DFT results

Within r²SCAN, Ca₄Pd₂Ag₃ (P-3m1, trigonal) is found to have a Pd 4d orbital occupancy per atom of 9.7, a mean energy of the filled palladium 4d states measured from the Fermi level of -2.79 eV, an Ag 4d orbital occupancy per atom of 9.9 and a mean energy of the filled silver 4d states measured from the Fermi level of -5.01 eV.
Sc₁₂Pt₆Bi (Im-3, cubic) was studied in r²SCAN, where its Bi 6p orbital occupancy per atom equals 4.1 and its mean energy of the filled bismuth 6p states measured from the Fermi level equals -3.49 eV.
ScNiRuSi₂ (I-4m2, tetragonal) was studied in r²SCAN, where its Si 3p orbital occupancy per atom equals 3.0 and its mean energy of the filled silicon 3p states measured from the Fermi level equals -4.03 eV.
Within r²SCAN, Cu₄(PO₄)₃ (C2/c, monoclinic) is found to have a Cu 3d orbital occupancy per atom of 9.1, a mean energy of the filled copper 3d states measured from the Fermi level of -2.80 eV, a P 3p orbital occupancy per atom of 1.0, a mean energy of the filled phosphorus 3p states measured from the Fermi level of -6.12 eV, an O 2p orbital occupancy per atom of 5.1 and a mean energy of the filled oxygen 2p states measured from the Fermi level of -4.05 eV.
Within r²SCAN, NiTe (R3m) is found to have a Ni 3d orbital occupancy per atom of 8.9, a mean energy of the filled nickel 3d states measured from the Fermi level of -2.22 eV, a Te 5s orbital occupancy per atom of 1.8, a mean energy of the filled tellurium 5s states measured from the Fermi level of -12.30 eV, a Te 5p orbital occupancy per atom of 4.3 and a mean energy of the filled tellurium 5p states measured from the Fermi level of -4.20 eV.
Within r²SCAN, Zr₃Pt₂AuZn₃ (P-62m, hexagonal) is found to have a Zn 3d orbital occupancy per atom of 9.9 and a mean energy of the filled zinc 3d states measured from the Fermi level of -7.38 eV.
Within r²SCAN, La8RuAg2N (P-1) is found to have an Ag 4d orbital occupancy per atom of 9.7, a mean energy of the filled silver 4d states measured from the Fermi level of -5.21 eV, a N 2p orbital occupancy per atom of 3.9 and a mean energy of the filled nitrogen 2p states measured from the Fermi level of -3.23 eV.
Within r²SCAN, CaCu₃Al₂ (P6/mmm, hexagonal) is found to have a Cu 3d orbital occupancy per atom of 9.7, a mean energy of the filled copper 3d states measured from the Fermi level of -3.42 eV, an Al 3p orbital occupancy per atom of 2.8 and a mean energy of the filled aluminum 3p states measured from the Fermi level of -3.20 eV.
CdGa₂TeO₆ (C2/c, monoclinic) was studied in r²SCAN, where its Te 5s orbital occupancy per atom equals 1.5, its centre of gravity of the occupied Te 5s states with respect to the top of the valence band equals -8.41 eV, its Te 5p orbital occupancy per atom equals 1.8, its centre of gravity of the occupied Te 5p states with respect to the top of the valence band equals -4.58 eV, its O 2p orbital occupancy per atom equals 5.0 and its centre of gravity of the occupied O 2p states with respect to the top of the valence band equals -2.75 eV.
Within r²SCAN, Hf2ZrCo2Si3 (Cmcm) is found to have a Si 3p orbital occupancy per atom of 3.0 and a mean energy of the filled silicon 3p states measured from the Fermi level of -3.61 eV.
Within r²SCAN, Sc₂Mg₂AuHgZn₂ (P-4m2, tetragonal) is found to have a Zn 3d orbital occupancy per atom of 10 and a mean energy of the filled zinc 3d states measured from the Fermi level of -7.48 eV.
Ag₈Al₃ (C2/m, monoclinic) was studied in r²SCAN, where its Ag 4d orbital occupancy per atom equals 9.8, its mean energy of the filled silver 4d states measured from the Fermi level equals -5.37 eV, its Al 3p orbital occupancy per atom equals 2.6 and its mean energy of the filled aluminum 3p states measured from the Fermi level equals -3.59 eV.